Simulation summary

When a surface Al atom (bonded to 8 Al, and to W of the adsorbate; 0.2 Å below the adsorbate-free surface's top heavy atom) beside the adsorbed product of the step WF6 → WF5* + F* on bare Al(111) (coverage 0.91 per nm²) is calculated with r2SCAN ΔSCF on r2SCAN+rVV10 geometries (remark: its lab check passed, but had no case like this; the product may have lower forms), the Al 2p3/2 binding energy (referenced to the Fermi level, calibrated to one measured line) is 72.16 eV, the Al 2p3/2 CLS relative to the substrate component is -0.49 eV, the Al 2p3/2 XPS shift due to initial-state effects, measured from the substrate's own peak is -0.55 eV and the final-state (screening) contribution to the Al 2p3/2 binding energy shift from the substrate line is 0.06 eV. When a surface Al atom (bonded to 3 N and F; 1.8 Å below the adsorbate-free surface's top heavy atom; one of 2 alike) beside reacted HBr (split into Br (on Al) and H (on F)) on partially F-terminated AlN(0001) (three F to every four top Al atoms) (coverage 1.00 per nm²) is calculated with r2SCAN ΔSCF on r2SCAN+rVV10 geometries (remark: its lab check passed, but had no case like this; the slab has an unscreened polarization field; the slab's own field lowers the top's lines by roughly 0.55 eV against the substrate's; its calibration, in a metal, may not carry over; other products may be lower), the Al 2p3/2 BE (vs. E<sub>vac</sub> of the adsorbate-free surface, one-point calibration to experiment) is 81.00 eV. When an Al atom (bonded to 3 H and N, and to O of the surface) of intact adsorbed AlH3(NEtMe2) on hydroxylated α-Al<sub>2</sub>O<sub>3</sub>(0001) surface with 15.3 bridging OH groups per nm² (coverage 0.73 per nm²) is calculated with r2SCAN ΔSCF on r2SCAN+rVV10 geometries (remark: its lab check passed, but had no case like this; its calibration, in a metal, may not carry over), the Al 2p3/2 BE (vs. E<sub>vac</sub> of the adsorbate-free surface, one-point calibration to experiment) is 77.36 eV. When an Al atom (in C2H6Al; bonded to 2 C, and to 3 Ir of the surface) of the adsorbed product of the step AlHMe2 → AlMe2* + H* on clean (111) surface of iridium (coverage 0.98 per nm²) is calculated with RPBE ΔSCF on r2SCAN+rVV10 geometries (remark: its lab check passed, but had no case like this; its calibration, in a metal, may not carry over; the product may have lower forms), the Al 2p3/2 binding energy (referenced to the Fermi level, calibrated to one measured line) is 72.62 eV.